Q: What does r²SCAN on HSE06 geometries give for a defect pair of F substituting for O and a vacant O site in hafnium dioxide (space group Pca2<sub>1</sub>) (charge 0, spin 1/2, on the O site with 3 Hf at a mean 2.10 Å and the O site with 4 Hf at a mean 2.18 Å, about C1 symmetry, nucleus: Hf with 7 O at 2.04 to 2.27 Å, 3.49 Å from the atom with the most spin) (remark: the electron may be partly the host's own)?
A: The integrated spin magnetization in the atom's Voronoi volume is 0.007 electrons.

Q: What does hybrid DFT (HSE06) give for an O vacancy near the interface of amorphous La2O3 on amorphous HfO2 (0.5 Å into the amorphous HfO2 from interface 1, at a site bonded to 2 Hf + 2 La) (remark: one site in one model; the glass itself may hold the carrier; this method missed its lab check; includes rebonding)?
A: The vertical charge transition level above the VBM of amorphous La<sub>2</sub>O<sub>3</sub> (charge -1 → 0) is 3.27 eV, the E<sub>relax</sub> after vertical transition (-1 → 0) is 1.02 eV and the mass-weighted distortion ΔQ (0/-1) is 9.6 amu^½ Å.

Task: estimate the harmonic transition-state theory on RPBE//rev-vdW-DF2 result for the reaction Ru(chd)(CO)3* → Ru(cyclo[CH2CHCHCHCHCH])(CO)3* + H* on Al-terminated RuAl(100) precovered with 4.3 C2H5 per nm² (1.61 nm² cell, chd: 1,3-cyclohexadiene) (remark: the barrier may be too high, as the path starts above the reactants' lowest state; no saddle was found on the path; may be too fast, as any rise to the separated fragments isn't counted).
Answer: log10 γ (reaction probability per gas-phase collision with the surface, no blocking by the layer, 300 °C) -43.4

Q: What does r²SCAN with HSE06 band edges give for an Ar interstitial defect in Y<sub>3</sub>Al<sub>5</sub>O<sub>12</sub> garnet (remark: the carriers may be the host's own; a lower state may be missing; the guest may have taken a host atom's site; a further charge may be stable)?
A: The most positive thermodynamically stable charge state is 2 e.

Task: estimate the DFT (r2SCAN) result for a defect pair of Nb substituting for Zr and Y substituting for Zr in baddeleyite (zirconium oxide) (ground-state configuration in each charge state) (remark: the supercell may bias an open shell's anisotropy; not checked against measurements).
Answer: minimum principal component of the elastic dipole tensor, charge state -1, Fermi level at the valence band maximum (positive for expansion) 2.6 eV, middle of the three eigenvalues of the elastic dipole P, charge state q = -1, Fermi level pinned at the VBM, P > 0 for expansion 4.6 eV and maximum principal elastic dipole, charge -1, E<sub>F</sub> − E<sub>VBM</sub> = 0 (positive for expansion) 8.2 eV

Task: estimate the r²SCAN+rVV10 + harmonic transition-state theory on rescaled r²SCAN geometries and vibrations result for migration of the P interstitial in platinum dialuminide (space group Fm-3m) (resting configuration: P substitutes for Pt and expels it, in P2 gas at 1 bar, ideal dilute solution without compound formation) (remark: not checked against measurements; the lowest interstitial has a host atom off its site, which may take a high barrier to reach; in the undisturbed crystal it would dissolve less, bind to vacancies much more strongly and perhaps move faster; reaching this path from the most stable site may cost more; beyond the dilute limit, so only a formal value).
Answer: log₁₀ of the permeability Φ (atoms m⁻¹ s⁻¹) at 100 °C 2.2, log₁₀ of the permeability Φ (atoms m⁻¹ s⁻¹) at 400 °C 9.4 and log₁₀ of the permeability Φ (atoms m⁻¹ s⁻¹) at 800 °C 12.8

Q: What does HSE06 on r²SCAN geometries give for a Ga atom (bonded to 6 O; 3.50 Å from the defect) at an O vacancy holding one H (charge +1; as H on metal; the missing O was bonded to 3 Ga; nearest metals Ga at 1.7 Å, Ga at 2.3 Å, Ga at 2.5 Å, Ga at 2.9 Å and Ga at 3.3 Å) in amorphous gallium-zinc oxide (5:1 Ga:Zn) (remark: such values missed their lab check; a learned potential made the glass)?
A: The ⁷¹Ga QCC (C_Q) is 19.8 MHz.

Task: estimate the DFT (r2SCAN) result for an O atom (bonded to 2 In and 1 Ga at 1.82 to 2.19 Å) in amorphous In-Ga-Zn oxide (In:Ga:Zn = 3:2:1) (defect-free, quenched sample 7) (remark: such values missed their lab check; a learned potential made the glass).
Answer: C_Q(¹⁷O) 3.68 MHz and electric-field-gradient (EFG) asymmetry η 0.48